Computed values

Zn4InGaO7 (space group P63/mmc), +2.4% biaxial strain in the (0001) plane, other dimensions held by PBE -> me* 0.15 m₀
MgRbCsSe2 (space group P-4m2, No. 115) by LDA -> me* 0.33 m₀
Tl2Cs2BrCl5 (space group I4mm, No. 107), ε = -3.6% along [100], all other strain components zero by PBEsol -> me* 0.21 m₀
MgLa4OS6 (space group P6_3mc, No. 186) by PBE -> me* 2.38 m₀
Zn4S3Se (space group Pm, No. 6), ε_[001] = -0.75%, uniaxial by r2SCAN -> me* 0.18 m₀
Y2O2Te (space group I4/mmm, No. 139), biaxially strained by +2% in the (001) plane by PBEsol -> me* 1.74 m₀
LiHV2O6 (space group R3, No. 146) by r2SCAN -> me* 2.26 m₀
PbSnSi2O8 (space group Imm2, No. 44), P = 5 GPa by r2SCAN -> me* 0.27 m₀
cubic perovskite SnBaO3, ε_[001] = +1%, uniaxial by GLLB-SC -> me* 0.22 m₀; vs measured: SnBaO3 (cubic perovskite, Pm-3m): electron mass 0.19 m_e (film, 1.6e+19 carriers per cm³, n-type, at or below this carrier density)
bixbyite In2O3 (space group Ia-3), -3% biaxial strain in the (001) plane by PBEsol -> me* 0.18 m₀; vs measured: unstrained In2O3 (Ia-3): electron mass 0.3 m_e (density-of-states)
SnTiCs4Cl12 (space group P4/mmm, No. 123), P = 1 GPa by LDA -> me* 2.30 m₀
Zn3P2 (space group Ia-3, No. 206) by PBE (remark: doubtful: the gap is so narrow that the bands may be inverted) -> me* 0.14 m₀
Mo3WSe2Te6 (space group P3m1, No. 156), ε_[1-100] = +1.5%, uniaxial by rev-vdW-DF2 (remark: doubtful) -> me* 0.83 m₀
InGa2AlAs4 (space group Cm), +0.75% uniaxial strain along [001] by TASK -> me* 0.11 m₀
ScGa2AlO6 (space group R3), -1.5% biaxial strain in the (0001) plane by PBEsol -> me* 0.39 m₀
ZrHf3O8 (space group Pmm2, No. 25), biaxially strained by +1.6% in the (100) plane by PBEsol -> me* 1.16 m₀
TiMg2SiO6 (space group R3, No. 146) by LDA -> me* 2.03 m₀
W4S7Se (space group Cm, No. 8) by GFN1-xTB (tight binding) (remark: doubtful) -> me* 0.63 m₀
NbLiCl6 (space group R-3, No. 148) by PBE -> me* 1.74 m₀
SiGe3O8 (space group C2), +2% uniaxial strain along [010] by r2SCAN -> me* 0.50 m₀
Sn3CdO4, sheet, in the MgSn3O4 lattice by PBEsol (remark: doubtful) -> me* 2.65 m₀
Li2Ge2O5 (space group Ccc2, No. 37) by PBE -> me* 0.52 m₀
Hf2ScKO6 (space group Amm2, No. 38), P = 15 GPa by rSCAN (remark: doubtful) -> me* 2.88 m₀
BaMoS4 (space group I41/a), -2% uniaxial strain along [001] by PBEsol (remark: doubtful: the result may have an error that comes from the set-up or the analysis) -> me* 1.13 m₀
4H-SnS2 (space group P6_3mc, No. 186) by PBE+D3(BJ) -> me* 0.37 m₀
rocksalt CsF (space group Fm-3m, No. 225), P = 4 GPa by WC -> me* 0.57 m₀
Ge4SSe2Te (space group Pm) by PBE+D2 (remark: doubtful) -> me* 0.23 m₀
Rb2AgInCl6 double perovskite (space group Fm-3m), -1.5% biaxial strain in the (001) plane by mBJ -> me* 0.40 m₀
SnAg4SrO4 (space group C2, No. 5) by r²SCAN+rVV10 (remark: doubtful) -> me* 1.33 m₀
PbGeSTe (space group R3m, No. 160) by PBEsol -> me* 0.14 m₀
Zr2PbBaO6 (space group Pmm2, No. 25), biaxially strained by -1.5% in the (001) plane by vdW-DF (remark: doubtful) -> me* 0.68 m₀
Ga3AlIn2N6 (space group P31m), +3% uniaxial strain along [1-100] by LDA -> me* 0.14 m₀